According to r2SCAN+D3(BJ), ordered InP0.5As0.5 [P-4m2] has a C33 of 93.64 GPa, a C44 of 43.07 GPa, a Voigt-Reuss-Hill Poisson ratio ν_VRH of 0.289, a hardness (Vickers, empirical estimate) of 4.872 GPa, a speed of sound (longitudinal, polycrystalline) of 4.563 km s⁻¹ and a vt (polycrystal) of 2.487 km s⁻¹.

According to LDA, ScNi3 [Pm-3m] has a magnetic moment of 0.00 μB/atom.

According to PBE, a sheet of ordered FeS0.5Se0.5 (uniaxial strain εxx = +3%, x ∥ shortest lattice vector) has an energy difference ΔE with respect to the unstrained lattice of 5.968 meV atom⁻¹ and a 2D uniaxial stress σ (positive in tension) of 1.929 N/m.

According to LDA, InAl2F9 [P4/mmm] has a theoretical smallest direct gap of 4.881 eV.